Simulation summary

Q: What does r2SCAN+rVV10 give for Sc2TeSe2 [Immm]?
A: The rigidity modulus is 32 GPa and the Young's modulus (Y) is 79 GPa.

Q: What does r2SCAN+U give for TiO [P-6m2]?
A: The net spin moment is 0.0 Bohr magnetons per atom.

Q: What does Boltzmann equation in PET-MAD, on a structure that the potential relaxed and DFT didn't give for WO2 [Pnma] (temperature: 300, grain: 50)?
A: The κC/(κP + κC) at 300 K (phonon BTE, ML potential) is 2.01 %, the four-phonon scattering fraction for heat-carrying phonons at 300 K (BTE, MLIP) is 1.7 %, the Λ at κ_cum/κL = 0.5 (MLP-based phonon BTE, 300 K) is 130.9 nm, the a-axis lattice thermal conductivity at 300 K (BTE, machine-learned potential) is 25.33 W/(m K), the κL along b at 300 K (BTE, MLIP) is 23.66 W/(m K) and the κL,c(300 K) from MLIP + phonon BTE is 18.73 W/(m K).

Q: What does r2SCAN+DMFT at 600 K with a fixed double counting give for FeMn3Y2 [R-3m] (double counting: fixed, bands: r2scan, kelvin: 600, wavelength: 5000)?
A: The Eg from paramagnetic DMFT optics is 0.0 eV, the DMFT reflectance at 5000 nm is 83 %, the DMFT-calculated linear absorption coefficient for 5000 nm light is 26.3 per μm, the DMFT optical conductivity integrated up to 0.5 eV, normalized to the band-structure value is 90 %, the DMFT solar absorptance of a flat surface is 38 % and the T_vis of a 10 nm metal film from DMFT is 23 %.

Q: What does DFT-r2SCAN give for the (111) face of AlLi3 [Pm-3m]?
A: The electron work function is 3.1 eV.

Q: What does r2SCAN+rVV10 give for the (116) face of La2Ba3Te10 [I4/mmm]?
A: The surface energy per unit area is 0.5 J m-2.

Q: What does r2SCAN+rVV10 give for Co2NiCaO6 [P-31m]?
A: The crystal density is 4.69 g cm⁻³, the E_hull (compound itself excluded from the hull) is 19 meV/atom and the cohesive energy of the solid is 5.14 eV per atom.

Q: What does DFT-HSE06 give for LiCdAl3P4 [P-4m2]?
A: The calculated smallest direct band-gap energy Eg,dir is 1.80 eV.